According to PET-OMat-S (machine-learned potential), rhombohedral ordered Mo0.5W0.5B2 [R-3m, #166] (R-3m order with 14% unlike pairs) has a heat of formation of -0.4 eV/atom.
At the PBEsol level, triclinic ZnCdMnNbO6 [P1, #1] (spins alternating (010) planes) shows a cell volume per atom of 11 A^3/atom.
According to AM05, monoclinic Co3IrGe4 [C2/m, #12] (remark: doubtful: it includes the strain energy of another functional's geometry) has a heat of formation of -0.3 eV/atom.
At the mBJ level, orthorhombic KO [Cmce, #64] (remark: doubtful) shows a mh* (harmonic average over directions) of 7.672 mₑ.
According to TM, hexagonal FeCoZn [P6_3/mmc, #194] has a total magnetic moment per atom of 1.2 Bohr magnetons per atom.
According to r2SCAN, tetragonal Ti4CoPt [P4/mmm, #123] has a c13 of 125.4 GPa, a c33 of 208.9 GPa, a c44 of 93.91 GPa, a maximum local spin moment of 1.272 μ_B, a Poisson's ratio (Hill) of 0.295 and an aggregate compressional wave velocity VP of 5.590 km s⁻¹.
At the r²SCAN-L level, tetragonal VMnFeMg [P4/nmm, #129] (remark: doubtful) shows a total magnetic moment per atom of 1.0 Bohr magnetons per atom.
According to optB88-vdW, MoO2 [Pa-3] has a D(E) averaged from about 0.4 eV below to about 0.4 eV above EF of 0.490 states/eV per atom, a spin polarisation near the Fermi level of 21.99 % and a maximum local spin moment of 1.538 μ_B.